At the DFT-PBEsol level, the band of the antisymmetric B-H stretch of BH2 bonded to Si (one mode per cell) at the reacting site after the step BH3(g) → BH2* + H* (at an adatom and the nearest rest atom (bare Si and bare Si)) on clean Si(111)-2×2 with adatoms (supercell cross-section 1.5 nm²) (remark: the product may have lower forms) shows a harmonic wavenumber of 2577 cm-1.